DFT results

[optB88-vdW//rev-vdW-DF2] reaction cyclo[CH(Si)CHCHCHCH]* → (Cp)* + Si* on Ni-terminated δ-Ni2Si(100) (axes b < a < c) (remark: the same calculation in rev-vdW-DF2 missed its lab check): energy barrier for the surface reaction from the adsorbed initial state = 0.63 eV